With ωB97M-V//r2SCAN+rVV10, we obtain for Sn(NMe2)4 adsorbed on hydroxylated monoclinic HfO2(001), with 7.6 bridging OH per nm² (coverage 0.95 per nm², reacted: SnC8H25N4 (with H from the surface, on Hf and O)) (remark: not checked against measurements; other products may be lower) a ΔE_ads, reactive, from the gas phase (exothermic < 0) of -2.54 eV.
Calculations on Si2Cl6 adsorbed on bare In0.5Ga0.5As(110) (coverage 0.69 per nm², reacted: split into Si2Cl5 (on As) and Cl (on Ga), 1 Si-Cl bond opened) with HSE06-D3//r2SCAN+rVV10 (remark: the same calculation in r2SCAN+rVV10 missed its lab check; the alloy is an ordered stand-in; other products may be lower) yield a ΔE_ads, reactive, from the gas phase (exothermic < 0) of -1.88 eV.
With HSE06-D3//r2SCAN+rVV10, we obtain for InMe3 adsorbed on Si(111), with one OH on each top Si atom (coverage 0.87 per nm², reacted: split into InC2H7O (with OH from the surface, unbound) and CH3 (on Si), 1 In-C bond opened) (remark: not checked against measurements; an idealized termination; other products may be lower) a ΔE_ads, reactive, from the gas phase (exothermic < 0) of -1.13 eV.
With RPBE-D3//r2SCAN+rVV10, we obtain for trisilylamine adsorbed on bare bixbyite Y2O3(111) (coverage 0.52 per nm², reacted: split into Si2NH6 (on Y) and SiH3 (on O), 1 Si-N bond opened) (remark: not checked against measurements; other products may be lower) a ΔE_ads, reactive, from the gas phase (exothermic < 0) of -2.27 eV.
Calculations on SF₄ adsorbed at the bare (1̄11) face of monoclinic ZrO₂ (coverage 0.75 per nm², reacted: split into SF3 (on O and Zr) and F (on Zr), 1 S-F bond opened) with rev-vdW-DF2//r2SCAN+rVV10 (remark: not checked against measurements; other products may be lower) yield a ΔE_ads, reactive, from the gas phase (exothermic < 0) of -2.66 eV.
Calculations on HfCp(NMe2)3 adsorbed on bare GaN(10-10) (coverage 0.55 per nm², reacted: split into HfC9H17N2 (on Ga and N) and C2H6N (on Ga), 4 Hf-C and 1 Hf-N bonds opened) with r2SCAN+rVV10 (remark: not checked against measurements; other products may be lower) yield a ΔE_ads, reactive, from the gas phase (exothermic < 0) of -3.88 eV.
Calculations on SiH(NMe2)3 adsorbed on fluorinated rutile TiO2(110), with 5.2 terminal F and 5.2 bridging F per nm² (coverage 0.87 per nm², reacted: SiC6H19N3F (with F from the surface, unbound), 1 Si-H bond opened and 1 N-H bond formed) with HSE06-D3//r2SCAN+rVV10 (remark: not checked against measurements; electrons probably enter the slab's conduction band, so it's sensitive to the cell and method; depends on the slab's thickness; the surface is metastable, as it has a lower form; other products may be lower) yield a ΔE_ads, reactive, from the gas phase (exothermic < 0) of -2.98 eV.
With r2SCAN+rVV10, we obtain for Si2H6 adsorbed on Si0.5Ge0.5(100), with OH on each dimer's Si and H on its Ge, on alternate sides of the row (coverage 0.82 per nm², reacted: split into SiH3 (on Si) and SiOH4 (with OH from the surface, unbound), 1 Si-Si bond opened) (remark: not checked against measurements; one random arrangement of the alloy; other products may be lower) a ΔE_ads, reactive, from the gas phase (exothermic < 0) of -0.84 eV.